Calculated properties

Task: estimate the DFT-PBEsol result for monoclinic ScPd3Ag (No. 8).
Answer: volume 15.8 Å³/atom